{"compound": "Ge3KO9Ta", "space_group": "P-6c2, no. 188", "method": "r2SCAN meta-GGA", "vibrational free energy F_vib at T = 50 K [meV/atom]": 72, "vibrational free energy F_vib at T = 100 K [meV/atom]": 69, "vibrational free energy F_vib at T = 200 K [meV/atom]": 58, "vibrational free energy F_vib at T = 298 K [meV/atom]": 39, "vibrational free energy F_vib at T = 600 K [meV/atom]": -53, "vibrational free energy F_vib at T = 1000 K [meV/atom]": -229}
{"compound": "K2MgS6Sn2", "space_group": "C2/m, no. 12", "method": "r2SCAN+rVV10", "vibrational free energy F_vib at T = 50 K [meV/atom]": 36, "vibrational free energy F_vib at T = 100 K [meV/atom]": 33, "vibrational free energy F_vib at T = 200 K [meV/atom]": 16, "vibrational free energy F_vib at T = 298 K [meV/atom]": -10, "vibrational free energy F_vib at T = 600 K [meV/atom]": -135, "vibrational free energy F_vib at T = 1000 K [meV/atom]": -358}
{"compound": "F6HoNaRb2", "space_group": "I4/m, no. 87", "method": "r2SCAN meta-GGA", "vibrational free energy F_vib at T = 50 K [meV/atom]": 34, "vibrational free energy F_vib at T = 100 K [meV/atom]": 29, "vibrational free energy F_vib at T = 200 K [meV/atom]": 7, "vibrational free energy F_vib at T = 298 K [meV/atom]": -25, "vibrational free energy F_vib at T = 600 K [meV/atom]": -164, "vibrational free energy F_vib at T = 1000 K [meV/atom]": -407}
{"compound": "Cu2SSe2Sn", "space_group": "Cmc21, no. 36", "method": "r2SCAN meta-GGA", "vibrational free energy F_vib at T = 50 K [meV/atom]": 27, "vibrational free energy F_vib at T = 100 K [meV/atom]": 22, "vibrational free energy F_vib at T = 200 K [meV/atom]": 0.0, "vibrational free energy F_vib at T = 298 K [meV/atom]": -34, "vibrational free energy F_vib at T = 600 K [meV/atom]": -180, "vibrational free energy F_vib at T = 1000 K [meV/atom]": -433}
{"compound": "Mn3Co8Si5", "space_group": "Pm-3m", "method": "r2SCAN meta-GGA", "vibrational free energy F_vib at T = 50 K [meV/atom]": 49, "vibrational free energy F_vib at T = 100 K [meV/atom]": 48, "vibrational free energy F_vib at T = 200 K [meV/atom]": 39, "vibrational free energy F_vib at T = 298 K [meV/atom]": 21, "vibrational free energy F_vib at T = 600 K [meV/atom]": -75, "vibrational free energy F_vib at T = 1000 K [meV/atom]": -261}
{"compound": "Cs2I6KRb3", "space_group": "C2/m, no. 12", "method": "r2SCAN+rVV10", "vibrational free energy F_vib at T = 50 K [meV/atom]": 8, "vibrational free energy F_vib at T = 100 K [meV/atom]": -5, "vibrational free energy F_vib at T = 200 K [meV/atom]": -48, "vibrational free energy F_vib at T = 298 K [meV/atom]": -102, "vibrational free energy F_vib at T = 600 K [meV/atom]": -315, "vibrational free energy F_vib at T = 1000 K [meV/atom]": -657}
{"compound": "Gd2O15W4", "space_group": "P21/c, no. 14", "method": "r2SCAN meta-GGA", "vibrational free energy F_vib at T = 50 K [meV/atom]": 69, "vibrational free energy F_vib at T = 100 K [meV/atom]": 66, "vibrational free energy F_vib at T = 200 K [meV/atom]": 54, "vibrational free energy F_vib at T = 298 K [meV/atom]": 33, "vibrational free energy F_vib at T = 600 K [meV/atom]": -65, "vibrational free energy F_vib at T = 1000 K [meV/atom]": -250}
{"compound": "chromium gallium carbide", "space_group": "P63/mmc, no. 194", "method": "r2SCAN meta-GGA", "vibrational free energy F_vib at T = 50 K [meV/atom]": 59, "vibrational free energy F_vib at T = 100 K [meV/atom]": 57, "vibrational free energy F_vib at T = 200 K [meV/atom]": 47, "vibrational free energy F_vib at T = 298 K [meV/atom]": 28, "vibrational free energy F_vib at T = 600 K [meV/atom]": -67, "vibrational free energy F_vib at T = 1000 K [meV/atom]": -250}